First-principles data

With r2SCAN meta-GGA, we obtain for an O atom (bonded to 1 In, 1 Ga and 1 Zn; 3.86 Å from the defect) at interstitial H (charge -1; as a hydroxyl; nearest metals Ga at 2.5 Å, In at 2.6 Å, In at 2.8 Å, In at 2.8 Å and In at 3.1 Å) in amorphous InGaZnO4 of low density (5.24 g/cm³) (remark: such values missed their lab check; a learned potential made the glass; metals trap two of the electrons, and in HSE06 such forms are almost never as stable as charge +1; the sign means little, as η is near 1) a ¹⁷O quadrupolar coupling constant C_Q of 4.92 MHz and an electric field gradient asymmetry parameter of 0.98.